First-principles data

| Compound | Case | Theory | Remark | Result |
|---|---|---|---|---|
| rutile TiO2 with 2 Ti replaced by Al and 1 oxygen vacancy in a supercell of 16 formula units | (110) layer lattice-matched by strain to MoO2, lowest in energy of the arrangements tried, space group C2, parent rutile cell axes with a ≤ b, single domain under constant strain at 0 K | r2SCAN+rVV10 with PBEsol's Born charges and ε∞ | this method missed its lab check; the rutile cell can't hold a distortion that may lower it; functionals disagree on whether it's polar; for one orientation of the dopants; undoped rutile TiO2 comes out much too soft | ΔD/(ε_0 ΔE) normal to the film between E = ±1 MV/cm 52.0; out-of-plane induced polarization at 1 MV/cm (stiffer sense) 4.51 μC/cm2; ESD (1 MV/cm, field normal to film, stiffer sense) 2.21 J/cm³ |
| perovskite CaZrO3 | (111) film at +2% biaxial strain, space group P21/c, pseudocubic axes a ≤ b ≤ c, single domain at 0 K and fixed strain | DFT (PBEsol) | not checked against measurements | ΔD/(ε_0 ΔE) normal to the film between E = ±1 MV/cm 47.0; field-induced polarization perpendicular to the film at 1 MV/cm 4.07 μC/cm2; ESD (1 MV/cm, field normal to film) 2.01 J/cm³ |
| superlattice of alternating rutile TiO2 and SiO2 layers in the (100) orientation | repeated bilayer of 7 and 1 cation planes, free of stress, P2/m structure, ideal rutile basis, constant-strain monodomain values at 0 K | DFT (LDA) | the same calculation in r2SCAN+rVV10 missed its lab check; undoped rutile TiO2 comes out much too soft | effective dielectric permittivity across the layers for a field swing of ±1 MV/cm 68.1; polarization change ΔP_⊥ under 1 MV/cm applied normal to the layers 5.94 μC/cm2; W_st (1 MV/cm, E ⊥ layers) 2.95 J/cm³ |
| perovskite SrTiO3 with 1 Ti replaced by Zr in a supercell of 4 formula units | film orientation: (001), biaxial strain: -3%, space group: P4, axes: pseudocubic with a ≤ b, single domain, temperature: 0 K, fixed strain | DFT (PBEsol) | the same calculation in r2SCAN+rVV10 missed its lab check; for one orientation of the dopants; the cell is polar, so this may be a frozen ferroelectric's response; omits the quantum motion that keeps real SrTiO3 non-polar | ΔD/(ε_0 ΔE) normal to the film between E = ±1 MV/cm 42.8; out-of-plane induced polarization at 1 MV/cm (stiffer sense) 3.57 μC/cm2; ESD (1 MV/cm, field normal to film, stiffer sense) 1.75 J/cm³ |
| SrTiO3 perovskite with 2 Ga on Ti sites and 1 oxygen vacancy per 4 f.u. | lowest arrangement found, stress-free, space group Amm2, pseudocubic axes a ≤ b ≤ c, single domain at 0 K and fixed strain | DFT (LDA) | the same calculation in r2SCAN+rVV10 missed its lab check; its symmetry isn't settled; omits the quantum motion that keeps real SrTiO3 non-polar | relative permittivity ε_r in the b direction from the D–E chord between ±1 MV/cm 62.2; induced dielectric polarization P_ind (E ∥ b, 1 MV/cm) 5.42 μC/cm2; volumetric capacitive energy density at 1 MV cm⁻¹ along b 2.67 J/cm³ |
| anatase TiO2 supercell of 8 formula units with 1 Y and 1 Ta substituting for Ti | most stable of the configurations tested, unstressed P1 structure, axes as in ideal anatase with a ≤ b, single-domain constant-strain values at 0 K | DFT (LDA) | the same calculation in r2SCAN+rVV10 missed its lab check; the cell is polar, so this may be a frozen ferroelectric's response | dielectric constant along a between fields of ±1 MV/cm 48.9; electric-field-induced polarisation at 1 MV/cm along the stiffer of the ±a directions 4.13 μC/cm2; energy storage density at 1 MV/cm along the a axis, in the stiffer sense 2.04 J/cm³; field-induced polarization along a at 1 MV/cm (softer sense) 4.36 μC/cm2; energy-storage density W at E = 1 MV/cm (E ∥ a, softer sense) 2.19 J/cm³ |
| Sr4Ti3O10 in the Ruddlesden-Popper structure with lanthanum on strontium sites and aluminum on titanium sites (1 La and 1 Al in 2 formula units) | lowest arrangement found, stress-free, space group C2, the ideal Ruddlesden-Popper cell's axes a ≤ b, single domain at 0 K and fixed strain | DFT (PBEsol) | the same calculation in r2SCAN+rVV10 missed its lab check; the soft mode is very sensitive to the pseudopotentials; its symmetry isn't settled | dielectric constant along a between fields of ±1 MV/cm 125; dielectric polarisation induced along a by a 1 MV cm⁻¹ field 10.98 μC/cm2; a-axis stored energy density U at 1 MV/cm 3.87 J/cm³ |
| a (110) superlattice of perovskite SrTiO3 and LaAlO3 | 2 and 2 cation planes in turn, stress-free, space group P2/m, pseudocubic axes a ≤ b, single domain at 0 K and fixed strain | r2SCAN+rVV10 with PBEsol's Born charges and ε∞ | this method missed its lab check; omits the quantum motion that keeps real SrTiO3 non-polar | effective dielectric permittivity across the layers for a field swing of ±1 MV/cm 47.0; polarization change ΔP_⊥ under 1 MV/cm applied normal to the layers 4.07 μC/cm2; W_st (1 MV/cm, E ⊥ layers) 2.03 J/cm³ |
| perovskite modification of CaHfO3 | (001) film, -1% epitaxial strain, P21/m phase, pseudocubic a ≤ b, monodomain, at constant strain and T = 0 K | DFT (PBEsol) | not checked against measurements | ΔD/(ε_0 ΔE) normal to the film between E = ±1 MV/cm 27.4; field-induced polarization perpendicular to the film at 1 MV/cm 2.33 μC/cm2; ESD (1 MV/cm, field normal to film) 1.16 J/cm³ |
| anatase modification of TiO2 | (001) film clamped to the lattice of SrRuO3, space group P41212, the ideal anatase cell's axes a ≤ b, single domain at 0 K and fixed strain | DFT (LDA) | the same calculation in r2SCAN+rVV10 missed its lab check | ΔD/(ε_0 ΔE) normal to the film between E = ±1 MV/cm 33.5; field-induced polarization perpendicular to the film at 1 MV/cm 2.87 μC/cm2; ESD (1 MV/cm, field normal to film) 1.44 J/cm³ |
| (110) SrTiO3/SrHfO3 perovskite SL | 1 and 1 cation planes in turn, stress-free, space group P21, pseudocubic axes a ≤ b, single domain at 0 K and fixed strain | r2SCAN+rVV10 with PBEsol's Born charges and ε∞ | this method missed its lab check; the cell is polar, so this may be a frozen ferroelectric's response; omits the quantum motion that keeps real SrTiO3 non-polar | effective dielectric permittivity across the layers for a field swing of ±1 MV/cm 50.6; polarization change ΔP_⊥ under 1 MV/cm applied normal to the layers 4.39 μC/cm2; W_st (1 MV/cm, E ⊥ layers) 2.19 J/cm³ |
| perovskite CaTiO3 with 1 Ga for Ti and 1 interstitial H in 8 formula units | lowest arrangement found, stress-free, space group P1, pseudocubic axes a ≤ b ≤ c, single domain at 0 K and fixed strain | DFT (PBEsol) | the same calculation in r2SCAN+rVV10 missed its lab check; the cell is polar, so this may be a frozen ferroelectric's response; r2SCAN+rVV10 overestimates undoped CaTiO3's permittivity | large-signal ε_r (E ∥ c, ±1 MV/cm) 168; P(1 MV/cm) − P(0) along c in the stiffer sense 9.67 μC/cm2; dielectric energy density at 1 MV/cm along the stiffer of the ±c directions 3.84 J/cm³; induced dipole moment per unit volume at 1 MV/cm along +c or −c, whichever is dielectrically softer 19.89 μC/cm2; capacitive energy density at a c-axis field of 1 MV/cm (dielectrically softer polarity) 7.31 J/cm³ |